Task: estimate the r2SCAN+rVV10 result for Zn_4 on fully CH<sub>3</sub>-terminated Si(111) (one CH<sub>3</sub> on each top Si atom) (lowest in energy among the flat-lying isomers).
Answer: shortest Zn-Zn distance within the cluster 2.65 Å, shortest distance to a surface H atom 2.85 Å, net Bader charge on the cluster 0.06 e, net Hirshfeld spin moment on the cluster 0.0 μB and adhesion energy against the free cluster frozen in this shape (positive if bound) 0.55 eV

Task: estimate the rev-vdW-DF2 result for Mn solute at the Ru(0001)∥BLG coincidence-lattice interface (one solute in every 0.82 nm², 13:16 surface cells coincident, 13.9° twist, graphene lattice strained by -1% and -1%) (remark: the same calculation in r2SCAN missed its lab check; an idealized interface, with no sites tried inside the graphene).
Answer: Rice-Wang change in the work of separation per solute atom (negative if embrittling) (solute on the graphene fracture surface) 4.02 eV

Q: What does rev-vdW-DF2//r2SCAN+rVV10 give for the etch step HF(g) → F (on 1 Ga) + H (on 1 As) (HF splitting its H-F bond, starting over Ga and As) on bare (110) surface of In<sub>0.5</sub>Ga<sub>0.5</sub>As (simulation box with 1.46 nm² in-plane area) (remark: not checked against measurements; the alloy is an ordered stand-in)?
A: The activation barrier (from the adsorbed state) is 0.24 eV, the transition-state energy (relative to the separated reactants) is -0.25 eV and the reverse barrier is 0.36 eV.

Task: estimate the PBEsol on HSE06 geometries result for a silicon dopant on a gallium site complexed with a manganese dopant on a gallium site (Si<sub>Ga</sub>–Mn<sub>Ga</sub>) in hexagonal GaN (charge +1, spin 2, about Cs symmetry, nucleus: Mn with 4 N at 1.94 to 2.09 Å, part of the defect and with the most spin) (remark: transition-metal guests' couplings missed their lab check; the orbital term is left out, and may be large).
Answer: isotropic ⁵⁵Mn hyperfine coupling a -79.8 MHz and axial ⁵⁵Mn hyperfine coupling b (A∥ = a + 2b) 19.3 MHz

Task: estimate the DFT (PBEsol) result for the SnS-type PbSe monolayer (relaxed from a polar initial structure) (remark: not checked against measurements; it has no polar well).
Answer: valence band maximum relative to the vacuum above -4.415 eV and conduction band minimum relative to the vacuum above -3.270 eV

Q: What does r2SCAN on r2SCAN+rVV10 geometries give for a surface Ti atom (bonded to 5 N, and to Cl of the adsorbate; 0.1 Å below the adsorbate-free surface's top heavy atom; one of 2 alike) beside intact adsorbed HfCp2Cl2 on bare TiN(100) surface (0.86 nm⁻² coverage)?
A: The Bader charge of Ti (ground state) is 1.85 e and the Bader charge of Ti (with the core hole, counting its charge) is 1.47 e.

Q: What does B2GP-PLYP-D3(BJ)//ωB97X-D3(BJ) give for the gas-phase dissociative ionization e⁻ + Ga(NMe2) → Ga + NMe2⁺ (rearranged) + 2 e⁻ (remark: not checked against measurements)?
A: The thermochemical threshold energy at 0 K is 8.93 eV.

Q: What does HSE06 on r2SCAN+rVV10 geometries give for Hf-doped wurtzite AlN with Hf on 6.25% of cation sites and charge-compensating vacancies on 2.08% of cation sites (film orientation (0001), biaxial strain -2%, one Al<sub>44</sub>Hf<sub>3</sub>N<sub>48</sub> SQS, switching path: uniform, via layered hexagonal)?
A: The theoretical band gap (at the transition state) is 3.9 eV.

Q: What does r2SCAN meta-GGA give for Cl bound to the C vacancy in Ti<sub>2</sub>CN in I4<sub>1</sub>/amd (Cl surrounded by 6 Ti, 5 N and 7 C, one N atom leaving its own site for an C site)?
A: The Bader charge of Cl is -0.86 e and the Bader volume of Cl is 15.2 Å³.

Q: What does HSE06 hybrid DFT give for a bismuth dopant on a germanium site (Bi<sub>Ge</sub>) in alpha-GeSe in Pnma (remark: this method missed its lab check)?
A: The highest stable charge is 1 e and the lowest stable charge is -1 e.

Task: estimate the rev-vdW-DF2 result for H<sub>2</sub> on the hfac-covered Ir(111) surface (2.5 hfac nm⁻²) (1.61 nm² cell, hfac: hexafluoroacetylacetonate) (remark: an adsorbed state may be short-lived; only a state on top of the layer, and a chemisorbed one may have been missed; it may split as it lands).
Answer: net Bader charge on the adsorbate 0.01 e, work function change on adsorption 0.00 eV and highest harmonic wavenumber of the adsorbate 4300 cm-1

Task: estimate the DFT (PBEsol) result for Ru diffusion along the Σ7 (321)[-111] symmetric tilt grain boundary in fcc Rh (remark: the same calculation in r2SCAN missed its lab check).
Answer: activation energy including any defect formation (along [-111]) 2.19 eV and activation energy including any defect formation (along [1-45]) 2.36 eV

Q: What does ωB97X-D3(BJ) give for gas-phase ligand exchange between Si(CH<sub>2</sub>CH<sub>3</sub>)<sub>2</sub>(CH<sub>3</sub>)<sub>2</sub> and Zn(C<sub>2</sub>H<sub>5</sub>)<sub>2</sub> to form Si(CH<sub>2</sub>CH<sub>3</sub>)<sub>3</sub>(CH<sub>3</sub>) and Zn(C<sub>2</sub>H<sub>5</sub>)(CH<sub>3</sub>)?
A: The Si-C distance (reacting bond in the first reactant) is 1.88 Å, the Si-C Mayer bond order (reacting bond in the first reactant) is 1.14, the Hirshfeld charge on the Si in the first reactant is 0.38 e, the Zn-C distance (reacting bond in the second reactant) is 1.96 Å, the Zn-C Mayer bond order (reacting bond in the second reactant) is 0.97 and the Hirshfeld charge on the Zn in the second reactant is 0.48 e.

Task: estimate the r2SCAN+rVV10 result for the reaction O-SnMe(NMe2)2* + O3 → O-Sn(NMe2)2(OOOMe)* (oxidant's insertion; following O-H* + SnMe(NMe2)3 → O-SnMe(NMe2)2* + HNMe2; the grafted Sn is bonded to one O of the surface) on hydroxylated (101) surface of α-cristobalite SiO<sub>2</sub>, 4.9 OH nm⁻², all single silanols (slab model with a 1.63 nm² lateral cell) (remark: not checked against measurements; the surface has already gained unpaired spins).
Answer: adsorption energy before reaction (negative if bound) -1.26 eV

Q: What does r2SCAN+rVV10 give for the band of the rock of CH3 bonded to Si (mixed with the antisymmetric Si-C stretch of CH3 bonded to Si; the 2nd highest in wavenumber of 3 such; 2 modes per cell) at the reacting site after the step O-H* + SiMe3(NMe2) → O-SiMe3* + HNMe2 on Si<sub>0.5</sub>Ge<sub>0.5</sub>(100) with OH at each dimer's Si site and H at its Ge site, arranged on alternate sides of the dimer row (computational cell 1.2 nm² in area) (remark: not checked against measurements; one random arrangement of the alloy; the product may have lower forms)?
A: The infrared intensity (per cell, field normal to the surface) is 10 km/mol.

Q: What does r2SCAN meta-GGA give for an O atom (neighbours Zn at 1.94 Å (which has 4 O), Ga at 1.98 Å (5 O), Zn at 2.08 Å (4 O), Ga at 2.15 Å (5 O); 2.52 Å from the defect) at an O vacancy (charge +2; the missing O was bonded to 1 In and 2 Zn; nearest metals Zn at 2.0 Å, In at 2.0 Å, Zn at 2.1 Å, Ga at 3.5 Å and In at 3.7 Å) in a-In–Ga–Zn–O with cation ratio In:Ga:Zn = 1:2:1 (remark: not checked against measurements; a learned potential made the glass; includes a lasting rearrangement of the glass; without the cell's charged background, about 0.2 eV higher per unit of positive charge; with the core hole its sign may differ)?
A: The initial-state O 1s binding-energy shift (relative to its element's mean in the defect-free film) is 0.51 eV and the initial-state O 1s binding-energy shift (relative to the same atom without the defect) is 0.89 eV.

Q: What does PBEsol on rescaled r2SCAN geometries give for a free-standing 1.88 nm thick (112) film of Al3Hf in I4/mmm (D022 structure, 8 atomic layers, 300 K, current along [1-10]) (remark: not checked against measurements)?
A: The ballistic conductance per width (Fermi level shifted by -0.2 eV) is 7.86 G₀/nm, the ballistic conductance per width (Fermi level shifted by -0.1 eV) is 7.26 G₀/nm, the ballistic conductance per width (Fermi level shifted by +0.1 eV) is 7.41 G₀/nm and the ballistic conductance per width (Fermi level shifted by +0.2 eV) is 6.76 G₀/nm.

Task: estimate the DD-PBE0 on HSE06 geometries result for a palladium dopant on a silicon site (Pd<sub>Si</sub>) in beta-Si<sub>3</sub>N<sub>4</sub> in P6<sub>3</sub>/m (charge -2, spin 1, about Cs symmetry, nucleus: N with 3 Si at 1.73 to 1.77 Å, 3.11 Å from the atom with the most spin).
Answer: isotropic ¹⁴N hyperfine coupling a 3.37 MHz, axial ¹⁴N hyperfine coupling b (A∥ = a + 2b) 0.59 MHz, quadrupole coupling eQVzz/h of ¹⁴N -2.33 MHz and net spin on the atom (in its Voronoi cell) 0.023 electrons

Task: estimate the r2SCAN meta-GGA result for a lanthanum dopant on a hafnium site complexed with a fluorine dopant on an oxygen site (La<sub>Hf</sub>–F<sub>O</sub>) in ferroelectric orthorhombic HfO<sub>2</sub> (most stable geometry for each charge state) (remark: not checked against measurements).
Answer: lowest principal value of the elastic dipole (positive if it expands the crystal) (charge -2, Fermi level at the valence band top) 16.7 eV, middle principal value of the elastic dipole (positive if it expands the crystal) (charge -2, Fermi level at the valence band top) 19.6 eV and highest principal value of the elastic dipole (positive if it expands the crystal) (charge -2, Fermi level at the valence band top) 33.2 eV

Q: What does HSE06 on r2SCAN geometries give for a Ga atom (bonded to 4 O; 3.17 Å from the defect) at interstitial H (charge -1; as a hydroxyl; nearest metals Zn at 2.4 Å, Zn at 2.5 Å, Ga at 2.6 Å, Zn at 2.7 Å and Ga at 3.2 Å) in gallium zinc oxide (amorphous, 1 Ga per 2 Zn) (remark: such values missed their lab check; a learned potential made the glass; the structure isn't a minimum in HSE06; metals trap two of the electrons, and in HSE06 such forms are almost never as stable as charge +1; includes a lasting rearrangement of the glass)?
A: The quadrupole coupling C_Q of ⁷¹Ga is 9.6 MHz.

Q: What does HSE06 on r2SCAN geometries give for an In atom (bonded to 6 O; to 5 O without the defect; 2.82 Å from the defect) at interstitial H (charge +1; as a hydroxyl; nearest metals In at 2.6 Å, In at 2.6 Å, In at 2.6 Å, In at 2.7 Å and In at 2.8 Å) in In<sub>2</sub>O<sub>3</sub> in the amorphous phase (remark: such values missed their lab check, which had only other elements; a learned potential made the glass)?
A: The quadrupole coupling C_Q of ¹¹⁵In is 216 MHz.

Task: estimate the TASK on r2SCAN+rVV10 geometries result for a wurtzite Al<sub>0.67</sub>Sc<sub>0.33</sub>N(0001) film sandwiched between two Mo(110) electrodes under short-circuit boundary conditions (8 cation planes thick, ordered alloy with zigzag chains of the rarer cation, bcc Mo strained to fit the film, single domain, with 1/3 F added for each outermost cation at its top interface, polarized toward the top interface) (remark: not checked against measurements).
Answer: shift of the top interface's electron barrier from the stoichiometric interface's -0.05 eV

Task: estimate the r2SCAN meta-GGA result for an O atom (bonded to 2 In and 2 Ga; to 2 In and 1 Ga without the defect; 3.65 Å from the defect) at an O vacancy (charge +2; the missing O was bonded to 2 In and 1 Ga; nearest metals Ga at 1.7 Å, In at 2.1 Å, In at 2.3 Å, In at 3.2 Å and Ga at 3.3 Å) in amorphous In-Ga-Zn oxide (In:Ga:Zn = 3:1:1) (remark: not checked against measurements; a learned potential made the glass; without the cell's charged background, about 0.2 eV higher per unit of positive charge; with the core hole its sign may differ).
Answer: initial-state O 1s binding-energy shift (relative to its element's mean in the defect-free film) 0.52 eV and initial-state O 1s binding-energy shift (relative to the same atom without the defect) -0.02 eV

Task: estimate the r2SCAN on HSE06 geometries result for a zinc dopant on an aluminum site complexed with a nitrogen dopant on an oxygen site (Zn<sub>Al</sub>–N<sub>O</sub>) in alpha-Al<sub>2</sub>O<sub>3</sub> (charge +1, spin 1/2, about C1 symmetry, nucleus: Zn with 4 O at 1.84 to 2.01 Å and 1 N at 2.22 Å, part of the defect, 2.22 Å from the atom with the most spin) (remark: this charge is never the stable one; the isotropic part lacks core polarization).
Answer: isotropic ⁶⁷Zn hyperfine coupling a -16.4 MHz and axial ⁶⁷Zn hyperfine coupling b (A∥ = a + 2b) -3.81 MHz

Q: What does RPBE//rev-vdW-DF2 give for the reaction TaCl5* → TaCl4* + Cl* on Si-terminated TaSi2(10-12) precovered with 6.5 CH3 per nm² (1.53 nm² cell) (remark: the surface itself rearranges; the layer rearranges into a higher form than its reference, and a lower one may exist; getting through the layer probably has a higher barrier; no saddle, and the path may rise further; the reactant is unbound in this method, so this means little)?
A: The energy of the proposed path's top above the adsorbed reactant is 2.74 eV.

Q: What does RPBE + harmonic transition-state theory on rescaled rev-vdW-DF2 geometries and vibrations give for outward S diffusion at Ti(0001) (sulfur at 1.9 atoms/nm², resurfacing from the most favorable site at most 2.15 Å deep to the most favorable surface site) (remark: not checked against measurements; magnetic, but relaxed without spin; a whole plane shifted sideways, so it may depend on the slab's size; rough, as the saddle is mainly a motion of other atoms)?
A: The log10 of the rate constant in s⁻¹ (200 °C) is 11.1, the log10 of the rate constant in s⁻¹ (300 °C) is 11.4 and the log10 of the rate constant in s⁻¹ (400 °C) is 11.7.

Task: estimate the r2SCAN meta-GGA result for oxygen interstitial close to the amorphous HfO<sub>2</sub>/amorphous InGaZnO<sub>4</sub> interface (6.9 Å inside amorphous InGaZnO<sub>4</sub> from interface 2, 1×In + 1×O + 1×Zn bonding in charge state 0, 1×Ga + 3×Zn in charge state -2) (remark: one site in one model; the glass itself may hold the carrier; includes a wider rearrangement of the stack; the defect moves or rebonds away from this site; not converged with the cell's size; its depth differs with its charge; the same calculation in HSE06 missed its lab check).
Answer: transition level above valence band of amorphous InGaZnO4 (0/-2) 0.75 eV

Q: What does PBEsol ΔSCF on r2SCAN+rVV10 geometries give for a Cl atom (bonded to Al, and to 2 Co of the surface) of intact adsorbed AlMe2Cl on bare Co(0001) (coverage 1.19 per nm²) (remark: its lab check passed, but had no case like this; partly dissociated, with a bond stretched by over 18%; at best metastable, as a reacted form is lower)?
A: The core-level Cl 2p3/2 binding energy (from the Fermi level, calibrated to one measured line) is 198.79 eV.

Task: estimate the HSE06 ΔSCF on r2SCAN geometries result for a Zn atom (neighbours O at 1.95, 2.01 and 2.08 Å; H at 1.63 Å; nearest metal Zn at 2.64 Å; 1.63 Å from the defect) at an O vacancy holding one H (charge +1; as H on metal; the missing O was bonded to 1 Ga and 3 Zn; nearest metals Zn at 1.9 Å, Zn at 1.9 Å, Ga at 2.4 Å, Zn at 3.0 Å and Ga at 3.4 Å) in a-In–Ga–Zn–O with cation ratio In:Ga:Zn = 1:3:2 (remark: not checked against measurements; a learned potential made the glass; without the cell's charged background, about 0.2 eV higher per unit of positive charge).
Answer: core-level Zn 2p binding-energy shift (relative to its element's mean in the defect-free film) 0.56 eV

Q: What does r2SCAN meta-GGA give for hexagonal wurtzite CdSe (P6₃mc) containing 4.9×10²⁰ I per cm³ on Se sites, 2.78% of them (neutral dopants in a periodic supercell, lattice constants fixed at the undoped r2SCAN+rVV10 values, without SOC) (remark: the same calculation in HSE06 missed its lab check)?
A: The Fermi level above the valence band edge is 2.214 eV, the rise of the absorption edge is 1.238 eV, the optical effective mass of the electrons is 0.334 m_e and the unscreened plasma energy is 1.42 eV.

Task: estimate the HSE06 (partly with r2SCAN force constants) + T-matrix and Boltzmann transport result for Zr on Mg's site in MgO in Fm-3m (charge +1, 1 unpaired electron, no free-carrier scattering) (remark: the same calculation in r2SCAN missed its lab check on dopants that give free carriers; the defect's scattering is probably a little low; leaves out scattering by the defect's spin or reorientation).
Answer: lattice thermal conductivity at 300 K (1e17 defects/cm³) 54.8 W/(m K), lattice thermal conductivity at 300 K (1e18 defects/cm³) 54.6 W/(m K), lattice thermal conductivity at 300 K (1e19 defects/cm³) 52.1 W/(m K), lattice thermal conductivity at 300 K (1e20 defects/cm³) 39.9 W/(m K) and lattice thermal conductivity at 300 K (1e21 defects/cm³) 18.7 W/(m K)

Q: What does HSE06 hybrid DFT give for H_i in a-In-Al-O (In:Al = 2:1) (no. of sampled sites that can trap electrons: 12, Fermi level position: CBM) (remark: a learned potential made the glass; not checked against measurements)?
A: The share of sites whose stable charge is +1 is 100 %.